r²SCAN+rVV10 with HSE06 band edges predicts that Cr3Si (100)/Li2CN2 (213) (remark: this method failed a lab check: a barrier's change between two metals on one substrate) has an n-type Schottky barrier height of 2.22 eV and a p-type Schottky barrier height of 2.70 eV.

r²SCAN with HSE06 band edges predicts that a MoIr3/InGaAs2 (110) Schottky junction (remark: this method failed its lab check) has an n-type Schottky barrier height of -0.48 eV and a p-type Schottky barrier height of 1.00 eV.

r²SCAN+rVV10 with HSE06 band edges gives the HfN (100)–α-In2Se3 monolayer (octahedral In down) interface (remark: the sheet didn't stay whole; this method failed a lab check: a barrier's change between two contacts, against spectra) an n-type Schottky barrier height of -0.562 eV and a p-type Schottky barrier height of 2.10 eV.

r²SCAN with hybrid band edges gives a film of amorphous Be0.9Hf0.1O1.1 on Si (remark: a learned potential made the glass; this method failed its lab check) a conduction band discontinuity ΔE_c (positive if higher in Be0.9Hf0.1O1.1) of 2.727 eV and a valence band discontinuity ΔE_v (positive if higher in Si) of 3.819 eV.

r²SCAN+rVV10 with HSE06 band edges predicts that CoSi (110)/InTaO4 (110) (remark: this method failed a lab check: a barrier's change between two metals on one substrate) has an n-type Schottky barrier height of 1.26 eV and a p-type Schottky barrier height of 4.09 eV.

r²SCAN+rVV10 with HSE06 band edges gives NbPd3 (001)/PdS2 (001) (remark: this method failed a lab check: a barrier's change between two metals on one substrate) an n-type Schottky barrier height of 0.26 eV and a p-type Schottky barrier height of 0.64 eV.

r²SCAN+rVV10 with HSE06 band edges predicts that Na2O (110) with a NiAl (110) overlayer has an n-type Schottky barrier height of 0.21 eV.

r²SCAN+rVV10 with HSE06 band edges gives Cmcm BaPd(010) on P-4m2 InGaSb2(001) [zincblende (100)] (remark: this method failed a lab check: a barrier's change between two metals on one substrate) an n-type Schottky barrier height of 0.11 eV and a p-type Schottky barrier height of 0.00 eV.

r²SCAN with HSE06 band edges gives a Pt2Ge/GaAs (100) Schottky junction (remark: this method failed a lab check: a barrier's change between two contacts on one III–V crystal; this method failed a lab check: a barrier's change between two nitrides or other such compounds on Si or Ge) an n-type Schottky barrier height of 0.82 eV and a p-type Schottky barrier height of 0.40 eV.

r²SCAN with hybrid band edges predicts that a film of amorphous Nd0.7Ca0.3O1.35 on GaN (remark: a learned potential made the glass; this method failed a lab check: barrier for electrons; 4f levels left out) has a conduction band discontinuity ΔE_c (positive if higher in Nd0.7Ca0.3O1.35) of 1.775 eV.

r²SCAN with hybrid band edges gives a film of amorphous Tm0.9Y0.1O1.5 on GaN (remark: a learned potential made the glass; this method failed a lab check: barrier for electrons; 4f levels left out) a conduction band discontinuity ΔE_c (positive if higher in Tm0.9Y0.1O1.5) of 1.448 eV.

r²SCAN with HSE06 band edges gives VSn2 on 3C-SiC(110) (remark: this method failed its lab check) an n-type Schottky barrier height of 0.51 eV and a p-type Schottky barrier height of 1.72 eV.

r²SCAN+rVV10 with HSE06 band edges predicts that corundum-structured In2O3 (11−20) with a Pt (001) overlayer has an n-type Schottky barrier height of -0.06 eV.

r²SCAN with HSE06 band edges gives a HfGa3/4H-SiC (0001) Schottky junction (remark: this method failed its lab check) an n-type Schottky barrier height of 1.30 eV and a p-type Schottky barrier height of 1.83 eV.

r²SCAN with HSE06 band edges gives a ZrIr3/AlGaAs2 (001) Schottky junction (remark: this method failed its lab check) an n-type Schottky barrier height of 0.44 eV and a p-type Schottky barrier height of 1.29 eV.

r²SCAN with HSE06 band edges gives BaSi6 on β-Ga2O3(100) (remark: this method failed its lab check) an n-type Schottky barrier height of 0.13 eV and a p-type Schottky barrier height of 4.05 eV.

r²SCAN with HSE06 band edges predicts that an OsB2/Si (111) Schottky junction (remark: this method failed its lab check) has an n-type Schottky barrier height of 0.57 eV and a p-type Schottky barrier height of 0.55 eV.

r²SCAN with HSE06 band edges gives a V3Pd/diamond (111) Schottky junction (remark: this method failed its lab check) an n-type Schottky barrier height of 3.89 eV and a p-type Schottky barrier height of 1.41 eV.

r²SCAN with HSE06 band edges gives a Ca/InAs (100) Schottky junction (remark: this method failed a lab check: a barrier's change between two contacts on one III–V crystal; this method failed a lab check: a barrier's change between two nitrides or other such compounds on Si or Ge) an n-type Schottky barrier height of -0.82 eV and a p-type Schottky barrier height of 1.06 eV.

r²SCAN with HSE06 band edges gives a RhSi/N-terminated diamond (100) Schottky junction (remark: this method failed its lab check) an n-type Schottky barrier height of 3.07 eV and a p-type Schottky barrier height of 2.23 eV.

r²SCAN with HSE06 band edges gives an YIn/GaN (0001) Schottky junction (remark: this method failed its lab check) an n-type Schottky barrier height of 1.07 eV and a p-type Schottky barrier height of 2.08 eV.

HSE predicts that Au(001)/GaAs(001) interface with Te on the As site (1.56×10¹⁴ per cm²) (remark: a lone dopant may differ; an idealized interface; the same calculation in r2SCAN failed its lab check on Si and Ge) has an electron Schottky barrier height of 0.48 eV and a Schottky barrier height to p-type material, φ_Bp of 0.87 eV.

r²SCAN+rVV10 with HSE06 band edges predicts that WSi2 (110)/MoSe2 (0001) (remark: this method failed a lab check: a barrier's change between two metals on one substrate) has an n-type Schottky barrier height of 0.43 eV and a p-type Schottky barrier height of 0.97 eV.

r²SCAN+rVV10 with HSE06 band edges gives CaAg (001)/AlInN2 (100) [wurtzite (11-20)] (remark: this method failed a lab check: a barrier's change between two metals on one substrate) an n-type Schottky barrier height of 1.24 eV and a p-type Schottky barrier height of 1.28 eV.